CaCo2Si2N (I4/mmm), (100) surface, 3.7 Å film / HSE (remark: doubtful: it includes the strain energy of another functional's geometry) / surface energy 1.4 J m⁻²
Mg3Sc4Rh (P4/mmm), (110) surface, 4.6 Å film / r2SCAN+D3(BJ)-ATM (remark: doubtful: it includes the strain energy of another functional's geometry) / surface energy 1.3 J m⁻²